According to DFT-PBEsol, a Ru(Si) center in fluorite-type nickel disilicide (1 of 16 replaced) has a substitution energy E_sub of 0.79 eV.
According to DFT-PBEsol, Ga substituting for Cu in CuCr2O4 (I41/amd) (1 in 4) has a substitution energy E_sub of -2.09 eV.
At the DFT-PBEsol level, Ag substituting for Ni in Fe4NiAl5 (P4/mmm) (1 in 4) shows a substitution energy E_sub of 1.47 eV.
According to DFT-PBEsol, Sn substituting for Al in Cu2AlBS4 (I-4) (1 in 4) has a substitution energy E_sub of 2.92 eV.